magnesium beryllium zinc sulfide MgBeZn2S4 (R3m, #160) by LMBJ -> orientationally averaged effective hole mass (harmonic average) 0.745 m_0
Br2 Fr2 I3 P1 (Cm, #8) by DFT (r2SCAN) (remark: doubtful) -> orientationally averaged effective hole mass (harmonic average) 1.790 m_0
Ba2ZnH6 (P-3m1) by revTPSS -> orientationally averaged effective hole mass (harmonic average) 0.606 m_0
Al2 As1 Sb1 (Pmn2_1, #31) by AK13 -> orientationally averaged effective hole mass (harmonic average) 0.332 m_0
calcium cadmium copper oxide Ca4CdCuO6 (C2/m, #12) by hybrid DFT (HSE06) (remark: doubtful) -> orientationally averaged effective hole mass (harmonic average) 1.641 m_0
CdIn2SiAsP3 (Cm) by r2SCAN+rVV10 -> orientationally averaged effective hole mass (harmonic average) 0.271 m_0, alloy formation enthalpy from the I-42m parent compounds CdIn2SiAs4 and CdIn2SiP4 2.812 meV per atom
Ga1 O2 S1 Sb1 (P4mm, #99) by DFT (r2SCAN) -> orientationally averaged effective hole mass (harmonic average) 0.619 m_0
silver aluminum fluoride Ag2AlF5 (Immm, #71) by DFT (r2SCAN) (remark: doubtful) -> orientationally averaged effective hole mass (harmonic average) 4.783 m_0
Hf2Pt2AlSb (I-42d) by DFT (r2SCAN) -> orientationally averaged effective hole mass (harmonic average) 0.527 m_0
calcium magnesium bismuth chloride CaMgBiCl (R-3m, #166) by DFT (LDA) -> orientationally averaged effective hole mass (harmonic average) 0.291 m_0
BaAg2Te2 (P-3m1) by mBEEF -> orientationally averaged effective hole mass (harmonic average) 0.247 m_0
scandium indium gold oxide ScIn2AuO6 (P-1, #2) by DFT-PBEsol (remark: doubtful) -> orientationally averaged effective hole mass (harmonic average) 1.777 m_0